DFT results

BaAuP (P6_3/mmc) by r2SCAN+rVV10 => theoretical density 7.98 g/cm³, cohesive energy per atom 4.23 eV per atom, DOS at E_F 0.08 per eV per atom
Na4IrGe (P4/nmm) by r²SCAN => theoretical density 3.44 g/cm³, decomposition energy (negative if stable) 19 meV per atom, DOS at E_F 0.34 per eV per atom
Li2GeWO6 (R3) by r2SCAN+rVV10 => theoretical density 6.02 g/cm³, decomposition energy (negative if stable) 74 meV per atom, cohesive energy per atom 5.49 eV per atom
NaMgPt2 (P4/mmm) by GGA-PBE => theoretical density 10.63 g/cm³, decomposition energy (negative if stable) 74 meV per atom, cohesive energy per atom 3.90 eV per atom, DOS at E_F 0.30 per eV per atom
Pt3HgZn2 (P4/mmm) by r²SCAN => theoretical density 16.58 g/cm³, decomposition energy (negative if stable) 36 meV per atom, cohesive energy per atom 3.82 eV per atom, DOS at E_F 0.223 per eV per atom
HfTe (P-6m2) by r2SCAN+D4 => theoretical density 10.93 g/cm³, decomposition energy (negative if stable) 23 meV per atom, DOS at E_F 0.09 per eV per atom
NbNiP2 (P6_3/mmc) by r²SCAN => theoretical density 6.11 g/cm³, cohesive energy per atom 4.79 eV per atom, DOS at E_F 0.922 per eV per atom [experiment: NbNiP2 (orthorhombic, Pnma): density 6.25 g/cm³ (directly measured density)]
Ag3SnF7 (Cm) by r²SCAN => theoretical density 6.08 g/cm³, decomposition energy (negative if stable) 28 meV per atom, cohesive energy per atom 3.51 eV per atom
Li2ZnMo2N4 (P6_3mc) by r²SCAN => theoretical density 6.54 g/cm³, decomposition energy (negative if stable) 10 meV per atom, cohesive energy per atom 4.51 eV per atom
Sr3BeO4 (R-3c) by r²SCAN => theoretical density 4.79 g/cm³, decomposition energy (negative if stable) 5 meV per atom, cohesive energy per atom 5.54 eV per atom
Cr2SeSCl2 (Pmm2) by r2SCAN+rVV10 => theoretical density 3.83 g/cm³, decomposition energy (negative if stable) 24 meV per atom, cohesive energy per atom 3.87 eV per atom
Sr4Al6O12Te (I-43m) by r²SCAN => theoretical density 3.33 g/cm³, decomposition energy (negative if stable) -14 meV per atom, cohesive energy per atom 6.06 eV per atom
Ba3MgTa2O9 (P-3m1) by r2SCAN+rVV10 => theoretical density 7.69 g/cm³, decomposition energy (negative if stable) -81 meV per atom, cohesive energy per atom 6.77 eV per atom [experiment: density 7.636 g/cm³ (1:2 ordered hexagonal perovskite, theoretical density from lattice parameters)]
Cs4Sn2Bi3As (Cm) by r²SCAN => theoretical density 5.08 g/cm³, decomposition energy (negative if stable) 9 meV per atom, cohesive energy per atom 2.37 eV per atom
TlBiTi2O6 (I4mm) by r²SCAN => theoretical density 7.16 g/cm³, decomposition energy (negative if stable) 57 meV per atom, cohesive energy per atom 5.48 eV per atom
Y2ThIrBr3 (P2_1/m) by GGA-PBEsol => theoretical density 6.62 g/cm³, DOS at E_F 0.51 per eV per atom